We ran r²SCAN+rVV10 on Cu2CaSiSe4 in I-42m and found that its bulk modulus is 54 GPa.
When Th2Ba2SbAs3 in R-3m is calculated with r²SCAN+rVV10, the bulk modulus is 59 GPa.
When CuRe2O8 in P-1 is calculated with r²SCAN+U+rVV10, the bulk modulus is 22 GPa.
We ran DFT (r2SCAN) on CuCd2ZnS4 in I-42m and found that its bulk modulus is 68 GPa.